Q: What does DFT-r2SCAN give for the nitrogen-fluorine pair (N$_{\mathrm{Si}}$–F$_{\mathrm{i}}$) in diamond cubic Si [No. 227] (lowest-energy configuration for each charge state)?
A: The relaxation volume (charge 0) is -9.3 Å³, the slope of the formation energy with tensile biaxial strain in the (001) plane (charge 0, minimum over orientations) is 60 meV/%, the slope of the formation energy with tensile biaxial strain in the (001) plane (charge 0, maximum over orientations) is 94 meV/%, the slope of the formation energy with tensile strain under uniaxial stress along [110] (charge 0, minimum over orientations) is -85 meV/% and the slope of the formation energy with tensile strain under uniaxial stress along [110] (charge 0, maximum over orientations) is 141 meV/%.

Task: estimate the DD-r2SCAN result for Si on Zr's site in monoclinic ZrO2 [P21/c] (net spin 1 μB at charge +1 and 0 μB at charge 0, in a metastable form at charge +1) (remark: such values missed their lab check).
Answer: effective phonon energy (charge +1, along the +1/0 configuration coordinate) 36 meV, relaxation energy (charge 0, from the geometry of charge +1) 1.54 eV, Huang Rhys factor (charge 0, from the geometry of charge +1) 34, effective phonon energy (charge 0, along the +1/0 configuration coordinate) 41 meV and emission width at 0 K (electron capture at charge +1) 0.65 eV

Q: What does r2SCAN+rVV10 give for a free-standing HfO$_2$ slab (parent phase: tetragonal P42/nmc, orientation: (110), cation layers: 6) (hkl in the 3.6 × 3.6 × 5.2 Å cell setting, 1 H$_2$O/26 Å² adsorbed on each face) (remark: not checked against measurements; it may have no barrier to the lower form; only metastable)?
A: The surface stress along the cell's 5.04 Å edge (positive if tensile) is 0.23 N/m, the surface stress perpendicular to the cell's 5.04 Å edge (positive if tensile) is 2.26 N/m and the magnitude of the shear surface stress along the cell's 5.04 Å edge is 0.53 N/m.

Q: What does DFT-r2SCAN give for non-polar orthorhombic (Pbcn) HfO2 with Si on 6.25% of the cation sites (clamped to the polar phase's (001) plane at +3% biaxial strain, in its own lowest orientation, one quasi-random Hf30Si2O64 cell) (remark: not checked against measurements)?
A: The calculated band gap (counting any defect levels) is 5.24 eV.

Task: estimate the rev-vdW-DF2//r2SCAN+rVV10 result for tBuOH adsorbed on hydroxylated anatase TiO2(001), with 4.7 terminal OH per nm² (undissociated, 0.78 molecules/nm²) (remark: not checked against measurements; the real surface's reconstruction is left out).
Answer: adsorption energy (negative if bound) -0.87 eV

Task: estimate the ωB97M-V//ωB97X-D3(BJ) result for gaseous AlH2(NHMe) (name: dihydrido(methylamido)aluminium).
Answer: change in the cation's energy on relaxing from the neutral's geometry -0.45 eV

Task: estimate the DFT-PBEsol result for Cr-substituted m-phase ZrO$_2$ (P21/c) with a Cr cation fraction of 12.5% and a compensating O-vacancy fraction of 3.12% (σ = 0, single SQS configuration, Zr$_{28}$Cr$_4$O$_{62}$) (remark: not checked against measurements).
Answer: mean optical permittivity 5.55

Q: What does transition-state theory on r2SCAN+rVV10 (no better than guessing on published processes) give for the initial uptake of MoCl5 after the inhibitor aniline (100 Pa; a layer with a one-molecule gap in each cell wherever it stays) on bare NiAl(110) against amorphous SiO$_2$ terminated by 4.1 OH per nm² (precursor partial pressure 10 Pa) (remark: this method missed its lab check on sticking probabilities; first steps on ideal surfaces, not a film's selectivity; one patch of a glass that a learned potential made; the slab has a lower form; this approach missed its lab check on selectivity)?
A: The log10 of the uptake rate on NiAl(110) over that on SiO2 (250 °C) is 1.0, the log10 of the uptake rate on NiAl(110) over that on SiO2 (400 °C) is 1.8 and the log10 of the uptake rate on NiAl(110) over that on SiO2 (550 °C) is 2.2.

Task: estimate the ωB97M(2)//PBE0-D3(BJ) result for the gas-phase reaction Ta(tBu)Cl4 → TaHCl4 + Me2C=CH2 (remark: not checked against measurements; the saddle lies below the separated products).
Answer: activation enthalpy at 298 K (one step) 88.7 kJ/mol

Q: What does HSE06 band edges on the r2SCAN+rVV10 line-up give for the short-circuited Pt/BaTiO$_3$/Pt heterostructure (tetragonal P4mm film, all layers (001)-oriented) (21 cation planes thick, ending in BaO, fcc Pt strained to fit the film, abrupt single-domain model) (remark: this method missed its lab check)?
A: The electron barrier (interface that the polarization points away from) is 1.00 eV, the electron barrier (interface that the polarization points toward) is 1.46 eV, the hole barrier (interface that the polarization points away from) is 2.34 eV and the hole barrier (interface that the polarization points toward) is 1.88 eV.

Task: estimate the r2SCAN ΔSCF result for an O atom (neighbours Ga at 1.81 Å (which has 4 O), Zn at 1.94 Å (5 O), Zn at 1.99 Å (3 O); 2.85 Å from the defect) at an O vacancy (charge 0; the missing O was bonded to 1 In, 1 Ga and 1 Zn; nearest metals In at 1.7 Å, Zn at 2.0 Å, Ga at 2.1 Å, Zn at 2.8 Å and Ga at 3.1 Å) in amorphous InGaZnO$_4$ generated with a cooling rate of 3 K/ps (remark: not checked against measurements; a learned potential made the glass; it may ionize in a larger cell).
Answer: core-level O 1s binding-energy shift (relative to its element's mean in the defect-free film) -0.54 eV

Q: What does r2SCAN+rVV10//rev-vdW-DF2 give for Zn(Me-amd) adsorbed on Cu(111) (Me-amd: N,N'-dimethylacetamidinate) (remark: the same calculation in rev-vdW-DF2 missed its lab check)?
A: The formation energy (against Zn(s), CH4(g), NH3(g) and H2(g)) is 4.17 eV.

Task: estimate the ωB97X-D3(BJ) result for gaseous VI (name: vanadium monoiodide).
Answer: zero-point energy 0.017 eV and harmonic wavenumber 268 cm-1

Q: What does PBE0-D3(BJ)//ωB97X-D3(BJ) give for electron-impact cracking of GeH$_3$(NH$_2$) gas to GeH$_3$⁺ + NH$_2$ + 2e⁻ (remark: not checked against measurements)?
A: The thermochemical threshold energy at 0 K is 11.44 eV.

Q: What does ωB97M-V//ωB97X-D3(BJ) give for the gas-phase ion-pair formation e⁻ + SiMe2(SMe) → SiMe2⁺ + SMe⁻ + e⁻ (remark: not checked against measurements)?
A: The thermochemical threshold energy at 0 K is 8.51 eV.

Task: estimate the r2SCAN+rVV10 result for the band of the N-H stretch of hydrogen-bonded NH2 bonded to Mo and Si (one mode per cell) at the reacting site after the step Mo(CO)6 → Mo(CO)5* + CO on β-Si3N4(0001) with 6.0 NH2 and 6.0 NH per nm² (1.5 nm² cell) (remark: such values missed their lab check in r2SCAN+rVV10; the product may have lower forms; rough for a hydrogen-bonded group).
Answer: anharmonic wavenumber (Morse estimate) 3147 cm-1

Task: estimate the DFT-r2SCAN result for B2 RhGa [No. 221] (crystal structure from r2SCAN).
Answer: product ρλ of resistivity and mean free path (constant mean free path) 14.3 ×10⁻¹⁶ Ω m²

Task: estimate the LAK + Boltzmann transport with a constant mean free path result for Ta5Ge3 [I4/mcm] (r2SCAN structure) (remark: not checked against measurements).
Answer: transverse orbital magnetoresistance Δρ/ρ (averaged over three axes, with field times mean free path at 100 T nm) 5.0 %, transverse orbital magnetoresistance Δρ/ρ (averaged over three axes, with field times mean free path at 1000 T nm) 88 %, longitudinal orbital magnetoresistance Δρ/ρ (averaged over three axes, with field times mean free path at 100 T nm) 2.5 % and longitudinal orbital magnetoresistance Δρ/ρ (averaged over three axes, with field times mean free path at 1000 T nm) 37 %

Q: What does r2SCAN+rVV10 give for the reaction Hf(OtBu)4 → C16H35HfO4* + H* (by C-H scission; Hf(OtBu)4 = tetrakis(tert-butoxo)hafnium) at a full inhibitor layer of trimethoxy(propyl)silane (bound by Si(nPr)(OMe)3 → SiC6H15O3* + ½ H2; 1.9 per nm²), less one molecule per cell, on bare Ru(0001) slab (1.57 nm² supercell)?
A: The Bader charge of the reacting Ru atom at the transition state is 0.08 e, the Bader charge of the reacting C atom at the transition state is -0.17 e and the Bader charge of the reacting H atom at the transition state is -0.07 e.

Q: What does RPBE//rev-vdW-DF2 give for NO* on Mo(110) (remark: the same calculation in rev-vdW-DF2 missed its lab check on binding energies)?
A: The harmonic free energy of adsorption at 10 Pa (200 °C) is -1.74 eV, the harmonic free energy of adsorption at 10 Pa (300 °C) is -1.48 eV and the harmonic free energy of adsorption at 10 Pa (400 °C) is -1.23 eV.

Task: estimate the DFT-r2SCAN result for Si substituting for Cu at the metastable Σ5 (310)[001] symmetric tilt grain boundary in θ-CuAl$_2$ (segregation site: most open Cu, boundary area per solute atom = 0.91 nm²) (remark: not checked against measurements).
Answer: segregation energy from a substitutional site in bulk CuAl2 (negative if bound) -0.12 eV

Q: What does optB88-vdW//rev-vdW-DF2 give for the reaction cyclo[C(CH3)CH2CH2CH2CH2]* → cyclo[C(CH3)CH2CH2CH2CH]* + H* on Si-terminated PtSi(011) (axes b < a < c) (remark: the same calculation in rev-vdW-DF2 missed its lab check)?
A: The activation barrier from the adsorbed reactant is 1.22 eV.

Q: What does ωB97M-V/C-PCM//B3LYP-D4 give for Si-O bond breaking by F⁻(aq) in SiO$_2$ modeled as a Si(OSiH$_3$)(OH)$_2$-OH cluster (3 additional explicit water molecules, 1 M etchant, associative mechanism) (remark: this method missed its lab check)?
A: The Gibbs energy barrier at 25 °C (largest rise from the reactants or any minimum reached first) is 66.7 kJ/mol and the log10 of the Eyring rate per bond in s⁻¹ (25 °C, 1 mol/L of etchant) is 1.1.

Task: estimate the ωB97M-V/SMD//B3LYP-D4 result for the acid-assisted hydrolytic rupture of the Si–F bond in Si(SiH$_3$)$_3$–F (a cluster mimicking halogen-etched silicon) by the H$_3$O⁺ ion in aqueous media (no further explicit waters, etchant at 1 mol/L, direct path with no adduct) (remark: this method missed its lab check; with so few waters the separated reactants lie too high, so the etchant seems too reactive).
Answer: gas-phase electronic part of the Gibbs energy barrier at 25 °C -11.9 kJ/mol, continuum solvation part of the Gibbs energy barrier at 25 °C 161.6 kJ/mol, zero-point part of the Gibbs energy barrier at 25 °C -1.5 kJ/mol, thermal enthalpy part of the Gibbs energy barrier at 25 °C -0.7 kJ/mol and entropic (-TΔS) part of the Gibbs energy barrier at 25 °C 34.8 kJ/mol